Simulation summary

| crystal | space group | method | electron effective mass [m_0] |
|---|---|---|---|
| Pb3BeSSe3 | Cm | SG4 | 0.41 |